formula & symmetry & system & method & remark & result \\
\hline
cubic zirconium nitride ZrN & Fm-3m, #225 & interstitial Ar (Ar_i), most stable site, Ar takes a site of N and pushes that atom out, Ar next to 4 N and 6 Zr, host N displaced off the lattice sites, Ar taken from Ar gas & r2SCAN & not checked against measurements; the small cell strains the interstitial, raising its energy & solution energy (without zero-point energy) 12.60 eV; solution energy (with zero-point energy) 12.66 eV \\
amorphous Si4O5N2 with one added Rh atom & - & charge +3, Fermi level at mid-gap, mean over cells' lowest sites & HSE06 on r2SCAN geometries & not checked against measurements; a learned potential made the glass & solution energy (against a free Rh atom) 3.62 eV \\
cubic tantalum carbide TaC & Fm-3m, #225 & substitutional Cd impurity at the C site (CdC) & PBEsol on r2SCAN geometries & not checked against measurements & solution energy (against bulk Cd and diamond) 7.20 eV \\
amorphous Ta2O5 with one added Ag atom & - & charge -1, Fermi level at mid-gap, mean over cells' lowest sites & r2SCAN+rVV10 on r2SCAN geometries & not checked against measurements; a learned potential made the glass; the glass settled further in some cells; charge or spin leaves the guest in some cells & solution energy (against bulk Ag) 3.33 eV; solution energy (against a free Ag atom) 0.16 eV \\
orthorhombic molybdenum carbide Mo2C & Pbcn, #60 & substitutional vanadium impurity at the Mo site & RPBE on r2SCAN geometries & not checked against measurements & solution energy (against bulk V and bulk Mo) -0.65 eV \\
Ti5Si3 & P63/mcm & Cl trapped at a vacancy of Si, Cl next to 9 Ti and 2 Si, including the vacancy's formation, Cl taken from HCl with release of H2, removed Si referred to the pure element & r2SCAN & not checked against measurements & solution energy (without zero-point energy) 2.35 eV; solution energy (with zero-point energy) 2.34 eV \\
MoSi2 & I4/mmm & interstitial Sb & optB86b-vdW on r2SCAN geometries & not checked against measurements; may not be converged with the cell's size; it pushes an atom of Si off its site & solution energy (against bulk Sb) 7.15 eV \\
orthorhombic titanium silicide TiSi2 & Cmcm, #63 & interstitial Re (Re_i) & PBEsol on r2SCAN geometries & not checked against measurements & solution energy (against bulk Re) 3.02 eV \\
hexagonal niobium silicide NbSi2 & P6222, #180 & substitutional Mn impurity at the Nb site (MnNb) & r2SCAN & not checked against measurements & solution energy (against bulk Mn and bulk Nb) 1.74 eV \\
hexagonal tantalum nitride TaN & P-62m, #189 & substitutional Os impurity at the N site (OsN), rich limits set by the pure elements or spontaneous vacancies, ignoring other compounds & optB86b-vdW on r2SCAN geometries & not checked against measurements; may not be converged with the cell's size & solution energy (Ta-rich, Os from bulk Os) 6.06 eV; solution energy (N-rich, Os from bulk Os) 8.74 eV \\
cubic AuAl2 intermetallic & Fm-3m, #225 & interstitial Br (Br_i), most stable site, Br next to 4 Al and 1 Au, host Au displaced off the lattice sites, Br taken from HBr with release of H2 & PBEsol on rescaled r2SCAN geometries & not checked against measurements; the lowest interstitial has a host atom off its site, which may take a high barrier to reach; in the undisturbed crystal it would dissolve less, bind to vacancies much more strongly and perhaps move faster & solution energy (without zero-point energy) 3.30 eV; solution energy (with zero-point energy from r2SCAN) 3.29 eV \\
Nb & Im-3m & interstitial Ag & optB86b-vdW on r2SCAN geometries & not checked against measurements & solution energy (against bulk Ag) 4.32 eV \\
cubic zirconium carbide ZrC & Fm-3m, #225 & O trapped at a vacancy of C, O next to 6 Zr, including the vacancy's formation, O taken from O2 gas, removed C referred to the pure element & r2SCAN & not checked against measurements & solution energy (without zero-point energy) -4.71 eV; solution energy (with zero-point energy) -4.70 eV \\
orthorhombic molybdenum nitride MoN & Pnma, #62 & substitutional Bi impurity at the N site (BiN) & optB86b-vdW on r2SCAN geometries & not checked against measurements; the perfect host can distort, which makes this less sure & solution energy (against bulk Bi and N2) 10.80 eV \\
amorphous Ir45Ta55 with one added V atom & - & relaxed from the largest voids, mean over sites & r2SCAN & not checked against measurements; a learned potential made the glass & solution energy (against bulk V) 0.10 eV; solution energy at the easiest hop's saddle (against bulk V) 1.41 eV \\
an extra In atom in amorphous La2Si2O7 & - & charge 0, mean over cells' lowest sites & r2SCAN & not checked against measurements; a learned potential made the glass & solution energy (against bulk In) 2.09 eV; solution energy (against a free In atom) -0.31 eV \\
hexagonal zirconium boride ZrB2 & P6/mmm, #191 & interstitial Ge (Ge_i) & r2SCAN & not checked against measurements; may not be converged with the cell's size; it pushes an atom of B off its site & solution energy (against bulk Ge) 8.60 eV \\
amorphous Y2O3 with one added Ru atom & - & charge +2, Fermi level at mid-gap, mean over cells' lowest sites & HSE06 on r2SCAN geometries & not checked against measurements; a learned potential made the glass; the glass settled further in some cells & solution energy (against a free Ru atom) -3.83 eV \\
an extra Ca atom in amorphous La2Si2O7 & - & charge 0, mean over cells' lowest sites & PBEsol on r2SCAN geometries & not checked against measurements; a learned potential made the glass & solution energy (against bulk Ca) -1.22 eV; solution energy (against a free Ca atom) -3.33 eV \\
amorphous Na2Si2O5 with one added Mo atom & - & charge +3, Fermi level at mid-gap, mean over cells' lowest sites & HSE06 on r2SCAN geometries & not checked against measurements; a learned potential made the glass & solution energy (against a free Mo atom) -3.57 eV \\
TiAlN2 & I41/amd & Bi on N's site, an ordered alloy & r2SCAN & not checked against measurements & solution energy (against bulk Bi and N2) 14.96 eV \\
W_i in a-SiN:H ([H] = 20 at.%) & - & charge +3, Fermi level at mid-gap, mean over cells' lowest sites & r2SCAN+rVV10 on r2SCAN geometries & not checked against measurements; the glass is a bond-switching model; the glass settled further in some cells & solution energy (against bulk W) 6.54 eV; solution energy (against a free W atom) -1.82 eV \\
amorphous GeSe with one added Ir atom & - & charge +3, Fermi level at mid-gap, mean over cells' lowest sites & DD-PBE0 on r2SCAN geometries & not checked against measurements; a learned potential made the glass & solution energy (against a free Ir atom) -6.82 eV \\
cubic Au & Fm-3m, #225 & substitutional Fe impurity (FeAu) & optB86b-vdW on r2SCAN geometries & not checked against measurements & solution energy (against bulk Fe) 0.59 eV \\